First-principles data

A (001)-oriented surface of SnTiS₄ (P2₁/c) (9.1 Å thick film) was studied in HSE06, where its valence band maximum below the vacuum level equals 5.8 eV.

Within rVV10, MoWS₂Te₂ (P2/m) is found to have a G_Hill of 30.07 GPa, an isotropic Young's modulus in the Voigt–Reuss–Hill (VRH) scheme of 74.52 GPa and a ν_H of 0.239.

A 2D sheet of CrOCl (Pmmn) (layer number N = 1) was studied in HSE06, where its maximum spin magnetic moment on a single atom equals 2.938 μ_B.

Within SG4, NbB₂ (P3̄m1) is found to have a DOS near E_F (about ±0.4 eV) of 0.347 states/eV per atom.